DFT results

FeScGaIrO6 in P31m by r2SCAN meta-GGA -> energy gain of the lowest magnetic state found (collinear or noncollinear) over the trial's own order 13.8 meV per magnetic atom, frozen-geometry noncollinear (NCL) energy gain 22.2 meV per magnetic atom, angle between the nearest non-collinear spins 120 °, noncollinear (NCL) energy gain ΔE vs. the lowest collinear (CL) state 13.8 meV per magnetic atom, noncoplanar energy gain ΔE vs. the lowest collinear or coplanar spin arrangement 0.0 meV per magnetic atom, stabilisation of the most favourable collinear or non-collinear magnetic structure with respect to FM 284 meV per magnetic atom
alpha-Fe2O3 in R-3c by r2SCAN+U+rVV10 -> bulk modulus B 220 GPa [experiment: bulk modulus 206.6 GPa (hematite, 298 K, adiabatic)]
ScBe3P3 in P63/mmc by r2SCAN meta-GGA -> crystal density 2.62 g/cc, cohesive energy per atom 4.35 eV per atom, D(EF) 0.032 per eV per atom
Cs6Ba2CaI12 in R-3 by r2SCAN meta-GGA -> net magnetic moment μ 0.0 μB per atom
Be4Sn5As4 in F-43m by r2SCAN meta-GGA -> average volume per atom 76 Å^3/atom
CsRbCu4F12 in I-4m2 by r2SCAN+rVV10 -> net magnetic moment μ 0.0 μB per atom
ordered Rb0.5K0.5S in P-62m by r2SCAN+rVV10 -> formation energy from the elements -1.1 eV per atom
MnCrNbO6 in P42nm by r2SCAN+U -> average volume per atom 10 Å^3/atom
MgBeSi2 in P42/nmc by r2SCAN meta-GGA -> shear modulus 44.5 GPa, elastic modulus (E) 112 GPa
MnAuSn in F-43m by r2SCAN meta-GGA -> calculated band-gap energy 0.0 eV
YTi2N2 in Immm by r2SCAN meta-GGA -> net magnetic moment μ 0.0 μB per atom
ordered Bi2Te0.5S2.5 in P-3m1 by r2SCAN+rVV10 -> formation energy from the elements -0.3 eV per atom
CuReN2 in P63/mmc by HSE06 hybrid DFT -> calculated band-gap energy 1.3 eV
orthorhombic BiNbO4 by DD-r2SCANH with spin-orbit coupling -> bandgap difference (lowest direct − fundamental, DD-r2SCANH) 0.09 eV
Rb2PuCl6 in Fm-3m by HSEsol -> formation energy from the elements -2.1 eV per atom
Al2HfN3 in P63/mmc by r2SCAN meta-GGA -> crystal density 6.83 g/cc, energy relative to the most stable decomposition products 235 meV atom⁻¹, cohesive energy per atom 6.14 eV per atom
Ta20Os7Au3 in Amm2, (111) facet by r2SCAN meta-GGA -> γ_surf 2.9 J m⁻²
Fe3N2S in Imm2 by r2SCAN meta-GGA -> formation energy from the elements -0.2 eV per atom
FeNbTe in F-43m by r2SCAN+rVV10 -> average volume per atom 17 Å^3/atom
Al2IrO6 in P-31m by r2SCAN meta-GGA -> crystal density 6.85 g/cc, energy relative to the most stable decomposition products 93 meV atom⁻¹, cohesive energy per atom 5.56 eV per atom
HfTcSb in I4/mmm by r2SCAN meta-GGA -> shear modulus 49.6 GPa, elastic modulus (E) 131 GPa
Bi2WO7 in C2 by r2SCAN+rVV10 -> formation energy from the elements -1.7 eV per atom
Cu3AsTe4 in Cm by r2SCAN+rVV10 -> shear modulus 21 GPa, elastic modulus (E) 55 GPa
scheelite-type LuVO4 by DD-r2SCANH with spin-orbit coupling -> calculated band-gap energy 4.8 eV [experiment: LuVO4 (I41/amd): band gap 3.8 eV (single crystal)]
cubic BaCl2 by DD-RSH-CAM with spin-orbit coupling -> calculated bandgap difference (lowest direct − fundamental, DD-RSH-CAM) 0.09 eV
LiLaY2TiO7 in P21 by HSE06 hybrid DFT -> calculated direct gap Eg^dir 4.91 eV, calculated Eg (with SOC) 4.87 eV
1T'-TaTe2 in C2/m by r2SCAN+rVV10 -> formation energy from the elements -0.4 eV per atom
B1 ZnO by r2SCAN meta-GGA -> net magnetic moment μ 0.0 μB per atom [experiment: ZnO (P63mc): saturation moment per atom 0.0045 μB (298 K, defect-induced magnetism, 480 nm thick film, maximum versus thickness; bulk is diamagnetic, SQUID magnetometry)]
MoCr2Mn2 in I4/mmm, (116) facet by r2SCAN+rVV10 -> vacuum work function 3.9 eV
Cu3Ga2Sb3 in P3 by r2SCAN+rVV10 -> formation energy from the elements -0.1 eV per atom
GeV2O4 in Fd-3m by r2SCAN+U -> average volume per atom 11 Å^3/atom
MgGeP2 in I-42d, light: 520, lifetime: 1, gap: HSE06, bands: semilocal by AMSET (on r2SCAN's bands) -> electron drift mobility in the PV cell 337.3 cm²/Vs, hole mobility μp in the solar cell 252.5 cm²/Vs